First-principles data

Formula, Space group, Case, Theory, Remark, Result, observed
(010) monoclinic Y6C2NTe3 surface, "C2/m, monoclinic", 16.9 Å thin film, SOGGA, doubtful: it includes the strain energy of another functional's geometry, surface energy 1.3 J m-2, -
Cu3N, Pm-3m, "Hf substituting for Cu, 1 in 24", HSE06, doubtful: it includes the strain energy of another functional's geometry, substitutional energy 1.3 eV, -
monoclinic ZrTa8Nb2 intermetallic, "C2/m, monoclinic", "(001) surface plane, 7.1 Å thin film", r2SCAN, -, mean nearest-neighbour (NN) spacing 2.757 Å; film thickness (nucleus to nucleus) 6.080 Å; smallest interatomic separation 2.718 Å, -
stannite-type HgCu2SiTe4, -, "manganese-for-mercury substitution, site fraction 1/4", PBEsol, -, total magnetic moment per cell 4.926 Bohr magnetons; largest atomic spin magnetic moment 4.212 Bohr magnetons, -
tetragonal UNI, "P4/nmm, tetragonal", "ultrathin sheet, 1L", BEEF-vdW, -, magnetic moment per atom 0.7 μB/atom, -
BaSiO3, P212121, "(001) surface, 18.7 Å film", r2SCAN, -, EA 0.5 eV, -
MgYPt2, Fm-3m, "(110) surface, 4.7 Å film", HSE06, -, theoretical band gap 0.0 eV, -
tetragonal ReRb2FCl5, "I4mm, tetragonal", "neutral missing fluorine atom, supercell size: 36 atoms", r2SCAN, -, average outward movement of the atoms coordinating the defect site -0.063 Å; maximum change in position of a host atom 0.160 Å, -
tetragonal TiNi5Cu2 intermetallic, "I4/mmm, tetragonal", "(100) surface plane, 9.0 Å thin film", r2SCAN, -, theoretical band gap 0.0 eV, -
tetragonal Ba4RhO6 (barium rhodium oxide), "I4/mmm, tetragonal", -, r2SCAN, -, lattice parameter a 3.983 Å; unit-cell edge length c 24.24 Å, -
Ac2MnO2Se2, P-1, "neutral Ac vacancy, 28-atom cell", PBEsol+U, -, total magnetic moment per cell 1 Bohr magnetons; largest atomic spin magnetic moment 4.535 Bohr magnetons, -
trigonal W2Nb2CN3, "P3m1, trigonal", -, SCAN+rVV10, -, D(E) averaged from about 0.4 eV below to about 0.4 eV above EF 0.254 states/eV per atom, -
orthorhombic CaNiIn2 intermetallic, "Cmcm, orthorhombic", -, PBEsol, -, mean atomic volume 21 Å3/atom, -
(010) monoclinic lithium monophosphide surface, "P2_1/c, monoclinic", 4.9 Å thin film, PBEsol, -, valence band maximum below the vacuum level 4.4 eV, -
monoclinic ordered Ge2.75Si0.25C, "Pm, monoclinic", "neutral missing germanium atom (site 7 of 11), 48-atom supercell, elemental reference states", MACE-MPA-0 (machine-learned potential), -, E_f -0.2 eV, -
cubic YScAgCu intermetallic, "F-43m, cubic", "(110) surface plane, 7.2 Å thin film", LDA, doubtful: it includes the strain energy of another functional's geometry, surface energy 1.5 J m-2, -
tetragonal LaSc2Al2 intermetallic, "P4/mbm, tetragonal", "(100) surface plane, 8.5 Å thin film", r2SCAN, -, surface energy 1.4 J m-2, -
rhombohedral Sc2BiSe (scandium bismuth selenide), "R3m, rhombohedral", "(11-20) surface plane, 7.8 Å thin film", MS-PBEl, -, EA 3.6 eV, -
trigonal Fe5Si (iron silicide), "P-3m1, trigonal", "(11-20) surface plane, 7.9 Å thin film", PBEsol, -, magnetic moment per atom 1.7 μB/atom, -
orthorhombic V4ZnAlC2 (vanadium zinc aluminum carbide), "Amm2, orthorhombic", -, HSE06, -, D(E) averaged from about 0.4 eV below to about 0.4 eV above EF 0.441 states/eV per atom, -
Sb2O3, Pccn, -, HSE06@PBE, -, theoretical band gap 3.1 eV, optical gap = 3.3 eV (orthorhombic)
rhombohedral CoCu5Sn6 intermetallic, "R-3, rhombohedral", "(11-20) surface plane, 3.5 Å thin film", HSE06, doubtful: it includes the strain energy of another functional's geometry, surface energy 0.8 J m-2, -
monoclinic SnCdCu2STe3, "Cm, monoclinic", "arsenic-for-tellurium substitution (site 2 of 2), site fraction 1/12", HSE06, doubtful: it includes the strain energy of another functional's geometry, substitutional energy 1.2 eV, -
LaAuS2, C2/m, "(010) surface, 11.5 Å film", PBEsol, -, EA 3.7 eV, -